Computed values

compound; system; method; remark; result
7-layer stack of BN in Ab Bc Ca Ab Bc Ca Ab stacking; sites lettered from the bottom, anions in capitals; LDA; not checked against measurements; "distance between neighboring atomic planes at the interface of layers 1 and 2 from the bottom 3.227 Å; distance between neighboring atomic planes at the interface of layers 2 and 3 from the bottom 3.232 Å; distance between neighboring atomic planes at the interface of layers 3 and 4 from the bottom 3.232 Å; distance between neighboring atomic planes at the interface of layers 4 and 5 from the bottom 3.232 Å; distance between neighboring atomic planes at the interface of layers 5 and 6 from the bottom 3.232 Å; distance between neighboring atomic planes at the interface of layers 6 and 7 from the bottom 3.228 Å"
5-layer stack of MoS2 in AbA BcB CbC BcB AbA stacking; sites lettered from the bottom, anions in capitals; LDA; not checked against measurements; "distance between neighboring atomic planes at the interface of layers 1 and 2 from the bottom 2.894 Å; distance between neighboring atomic planes at the interface of layers 2 and 3 from the bottom 2.928 Å; distance between neighboring atomic planes at the interface of layers 3 and 4 from the bottom 2.928 Å; distance between neighboring atomic planes at the interface of layers 4 and 5 from the bottom 2.894 Å"
3-layer WSe2 slab with the stacking sequence AbA-CaC-AbA; sites lettered from the bottom, anions in capitals; LDA; not checked against measurements; "distance between neighboring atomic planes at the interface of layers 1 and 2 from the bottom 3.083 Å; distance between neighboring atomic planes at the interface of layers 2 and 3 from the bottom 3.083 Å"